Calculated properties

Q: What does ωB97M-V/SMD//B3LYP-D4 give for the aqueous cleavage of the Si-O bond of Si(OH)2-O in the ring Si(OH)2O(SiH2O)3 (a cluster model of SiO2) by HF2⁻ (microsolvated by 3 extra waters, 1 mol/L etchant, associative route) (remark: this method missed its lab check)?
A: The gas-phase ΔEel part of the activation Gibbs energy at 25 °C is -114.7 kJ mol⁻¹, the continuum solvation contribution to the Gibbs energy of activation at 25 °C is 78.6 kJ mol⁻¹, the vibrational zero-point term in the activation Gibbs energy at T = 25 °C is 15.0 kJ mol⁻¹, the thermal enthalpy contribution to ΔG‡ at 25 °C is -2.5 kJ mol⁻¹ and the entropy term (-TΔS) of the free energy barrier at 25 °C is 62.3 kJ mol⁻¹.

Task: estimate the ωB97M-V/SMD//B3LYP-D4 result for the aqueous cleavage of the Si-O bond of Si(C2H5)(OH)2-OSiH3 (a cluster model of a low-k film or a silane's monolayer) by HF with H3O⁺ (associative mechanism, 3 additional explicit waters, preformed etchant complex at 1 mol/L) (remark: this method missed its lab check).
Answer: gas-phase ΔEel part of the activation Gibbs energy at 25 °C -58.8 kJ mol⁻¹, continuum solvation contribution to the Gibbs energy of activation at 25 °C 56.8 kJ mol⁻¹, vibrational zero-point term in the activation Gibbs energy at T = 25 °C 7.6 kJ mol⁻¹, thermal enthalpy contribution to ΔG‡ at 25 °C -1.5 kJ mol⁻¹ and entropy term (-TΔS) of the free energy barrier at 25 °C 59.2 kJ mol⁻¹

Task: estimate the ωB97M-V/SMD//B3LYP-D4 result for the aqueous cleavage of the Si-H bond of Si(GeH3)F2-H (a cluster model of SiGe) by HF2⁻ (3 further explicit waters, etchant at 1 mol/L, associative path) (remark: this method missed its lab check).
Answer: gas-phase ΔEel part of the activation Gibbs energy at 25 °C 87.1 kJ mol⁻¹, continuum solvation contribution to the Gibbs energy of activation at 25 °C -51.1 kJ mol⁻¹, vibrational zero-point term in the activation Gibbs energy at T = 25 °C -8.4 kJ mol⁻¹, thermal enthalpy contribution to ΔG‡ at 25 °C -1.9 kJ mol⁻¹ and entropy term (-TΔS) of the free energy barrier at 25 °C 3.0 kJ mol⁻¹

Q: What does ωB97M-V/SMD//B3LYP-D4 give for Ga–P bond oxidation in Ga(OH)₂(H₂O)-PH₂ (GaP cluster model) by aqueous Br₂ (stepwise oxidative pathway, 1 M etchant, 3 added explicit waters) (remark: this method missed its lab check; rough, as its top isn't a saddle; the metal has fewer neighbors than in many solids, so may react far more easily than its film; the metal may hold too few waters; ωB97M-V's barriers on metals are below measured ones)?
A: The gas-phase ΔEel part of the activation Gibbs energy at 25 °C is -153.1 kJ mol⁻¹, the continuum solvation contribution to the Gibbs energy of activation at 25 °C is 93.5 kJ mol⁻¹, the vibrational zero-point term in the activation Gibbs energy at T = 25 °C is 10.4 kJ mol⁻¹, the thermal enthalpy contribution to ΔG‡ at 25 °C is -3.8 kJ mol⁻¹ and the entropy term (-TΔS) of the free energy barrier at 25 °C is 63.1 kJ mol⁻¹.

Q: What does ωB97M-V/SMD//B3LYP-D4 give for H₂SO₄-mediated Ti–O bond scission in the TiO₂ model cluster Ti(OH)₃-OTi(OH)₃ in water (explicit solvation by 3 extra waters, 1 molar etchant in preassociated form, bond from metal to entering group formed first) (remark: this method missed its lab check; a lower path may exist; the metal has fewer neighbors than in many solids, so may react far more easily than its film; the metal may hold too few waters; ωB97M-V's barriers on metals are below measured ones; forms with a further bridge, which can be much lower, were left out)?
A: The gas-phase ΔEel part of the activation Gibbs energy at 25 °C is 32.6 kJ mol⁻¹, the continuum solvation contribution to the Gibbs energy of activation at 25 °C is 29.4 kJ mol⁻¹, the vibrational zero-point term in the activation Gibbs energy at T = 25 °C is -14.6 kJ mol⁻¹, the thermal enthalpy contribution to ΔG‡ at 25 °C is 1.7 kJ mol⁻¹ and the entropy term (-TΔS) of the free energy barrier at 25 °C is -4.8 kJ mol⁻¹.

Task: estimate the ωB97M-V/SMD//B3LYP-D4 result for the Zn-O bond-breaking step in the etching of In, Ga, Zn or Sn oxide (e.g. IGZO or ITO, modeled by the Zn(OH)(H₂O)₂-OZn(OH)(H₂O)₂ cluster) by aqueous HF₂⁻ (3 extra explicit H2O, [etchant] = 1 M, incoming ligand coordinates to the metal first) (remark: this method missed its lab check; the metal has fewer neighbors than in many solids, so may react far more easily than its film; the metal may hold too few waters; ωB97M-V's barriers on metals are below measured ones; forms with a further bridge, which can be much lower, were left out).
Answer: gas-phase ΔEel part of the activation Gibbs energy at 25 °C 62.6 kJ mol⁻¹, continuum solvation contribution to the Gibbs energy of activation at 25 °C -22.2 kJ mol⁻¹, vibrational zero-point term in the activation Gibbs energy at T = 25 °C -0.8 kJ mol⁻¹, thermal enthalpy contribution to ΔG‡ at 25 °C -5.3 kJ mol⁻¹ and entropy term (-TΔS) of the free energy barrier at 25 °C 11.1 kJ mol⁻¹

Task: estimate the ωB97M-V/SMD//B3LYP-D4 result for the aqueous cleavage of the Si-Si bond of SiH-Si under the dimer of a nine-atom cage cut from Si(100) and capped with H (a cluster model of silicon) by HF (3 extra explicit H2O, [etchant] = 1 M, direct route, no adduct) (remark: this method missed its lab check; rough, as its top isn't a saddle).
Answer: gas-phase ΔEel part of the activation Gibbs energy at 25 °C 134.0 kJ mol⁻¹, continuum solvation contribution to the Gibbs energy of activation at 25 °C -66.7 kJ mol⁻¹, vibrational zero-point term in the activation Gibbs energy at T = 25 °C -1.2 kJ mol⁻¹, thermal enthalpy contribution to ΔG‡ at 25 °C 2.6 kJ mol⁻¹ and entropy term (-TΔS) of the free energy barrier at 25 °C 45.8 kJ mol⁻¹

Task: estimate the ωB97M-V/SMD//B3LYP-D4 result for H₃PO₄-mediated Sn–O bond scission in the SnO₂ model cluster Sn(OH)₃-OSn(OH)₃ in water (3 extra explicit H2O, [etchant] = 1 M, incoming ligand coordinates to the metal first) (remark: this method missed its lab check; rough, as its top isn't a saddle; the metal has fewer neighbors than in many solids, so may react far more easily than its film; the metal may hold too few waters; ωB97M-V's barriers on metals are below measured ones; forms with a further bridge, which can be much lower, were left out).
Answer: gas-phase ΔEel part of the activation Gibbs energy at 25 °C 64.9 kJ mol⁻¹, continuum solvation contribution to the Gibbs energy of activation at 25 °C -17.6 kJ mol⁻¹, vibrational zero-point term in the activation Gibbs energy at T = 25 °C -0.5 kJ mol⁻¹, thermal enthalpy contribution to ΔG‡ at 25 °C -2.5 kJ mol⁻¹ and entropy term (-TΔS) of the free energy barrier at 25 °C 4.8 kJ mol⁻¹

Q: What does ωB97M-V/SMD//B3LYP-D4 give for Ge-Ge scission by H2O(l) (Ge model cluster: GeF₃-GeH₃) (associative mechanism, in pure water, 3 extra water molecules treated explicitly) (remark: this method missed its lab check; ωB97M-V's barriers for Ge and SiGe are far above those from measured etch rates)?
A: The gas-phase ΔEel part of the activation Gibbs energy at 25 °C is 299.5 kJ mol⁻¹, the continuum solvation contribution to the Gibbs energy of activation at 25 °C is -159.1 kJ mol⁻¹, the vibrational zero-point term in the activation Gibbs energy at T = 25 °C is 0.4 kJ mol⁻¹, the thermal enthalpy contribution to ΔG‡ at 25 °C is -4.0 kJ mol⁻¹ and the entropy term (-TΔS) of the free energy barrier at 25 °C is 53.0 kJ mol⁻¹.

Q: What does ωB97M-V/SMD//B3LYP-D4 give for the aqueous cleavage of the Si-O bond of Si(CH2SiH3)(OH)2-OSiH3 (a cluster model of a low-k film or a silane's monolayer) by HF2⁻ (microsolvated by 3 extra waters, 1 mol/L etchant, associative route) (remark: this method missed its lab check; a lower path may exist)?
A: The gas-phase ΔEel part of the activation Gibbs energy at 25 °C is -8.0 kJ mol⁻¹, the continuum solvation contribution to the Gibbs energy of activation at 25 °C is 26.5 kJ mol⁻¹, the vibrational zero-point term in the activation Gibbs energy at T = 25 °C is 2.4 kJ mol⁻¹, the thermal enthalpy contribution to ΔG‡ at 25 °C is -3.1 kJ mol⁻¹ and the entropy term (-TΔS) of the free energy barrier at 25 °C is 60.4 kJ mol⁻¹.

Task: estimate the ωB97M-V/SMD//B3LYP-D4 result for the aqueous acid etch step on an oxidized Nb nitride surface (cluster NbO(OH)₂-NHNbO(OH)₂, Nb-N bond hydrolyzed with H₃O⁺) (hydrolysis reaction, 3 additional explicit waters, etchant concentration 1 mol/L) (remark: this method missed its lab check; rough, as its top isn't a saddle; the metal has fewer neighbors than in many solids, so may react far more easily than its film; the metal may hold too few waters; ωB97M-V's barriers on metals are below measured ones; forms with a further bridge, which can be much lower, were left out).
Answer: gas-phase ΔEel part of the activation Gibbs energy at 25 °C 57.8 kJ mol⁻¹, continuum solvation contribution to the Gibbs energy of activation at 25 °C -5.7 kJ mol⁻¹, vibrational zero-point term in the activation Gibbs energy at T = 25 °C -14.7 kJ mol⁻¹, thermal enthalpy contribution to ΔG‡ at 25 °C 3.2 kJ mol⁻¹ and entropy term (-TΔS) of the free energy barrier at 25 °C -8.9 kJ mol⁻¹

Task: estimate the ωB97M-V/SMD//B3LYP-D4 result for the aqueous cleavage of the Si-Si bond of SiH2(SiH3)-SiH3 (a cluster model of silicon) by water (helped by H3PO4) (3 further explicit waters, etchant at 1 mol/L, direct path with no adduct) (remark: this method missed its lab check).
Answer: gas-phase ΔEel part of the activation Gibbs energy at 25 °C 124.7 kJ mol⁻¹, continuum solvation contribution to the Gibbs energy of activation at 25 °C -31.9 kJ mol⁻¹, vibrational zero-point term in the activation Gibbs energy at T = 25 °C -1.0 kJ mol⁻¹, thermal enthalpy contribution to ΔG‡ at 25 °C 0.1 kJ mol⁻¹ and entropy term (-TΔS) of the free energy barrier at 25 °C 51.1 kJ mol⁻¹